DFT results

At the r2SCAN meta-GGA level, monoclinic La2RuAl [Cm] shows a minimum Ru–Al interatomic distance of 2.55 Å and a minimum La–Ru interatomic distance of 2.85 Å.
According to r2SCAN meta-GGA, orthorhombic NbVMn2 [Pmma] has a real part of the dielectric constant at a wavelength of 633 nm of 5.2 and a dielectric loss factor ε″ at 633 nm wavelength of 20.
At the r2SCAN meta-GGA level, monoclinic Sr2CaTaO6 [P21/c] shows an average partial charge on strontium by Bader partitioning of 1.63 e, an average partial charge on calcium by Bader partitioning of 1.57 e, an average partial charge on tantalum by Bader partitioning of 2.99 e and an average partial charge on oxygen by Bader partitioning of -1.30 e.
At the r2SCAN meta-GGA level, monoclinic Ca8Mg2Cu [C2/m] shows an EFG tensor eigenvalue V_zz for Mg of -0.49 ×10²¹ V/m², an asymmetry parameter of the electric field gradient at Mg of 0.29, a magnitude of C_Q(Mg) of 2.35 MHz, a maximum magnesium nuclear quadrupole resonance (NQR) frequency of 0.695 MHz, an EFG tensor eigenvalue V_zz for Cu of -4.73 ×10²¹ V/m² and an asymmetry parameter of the electric field gradient at Cu of 0.53.